DFT results

Rb14Cu30Au15 [P4/mmm] / r²SCAN / magnetic moment: 0.00 μ_B/atom
SrAlSn [P-3m1] / r²SCAN / magnetic moment: 0.00 μ_B/atom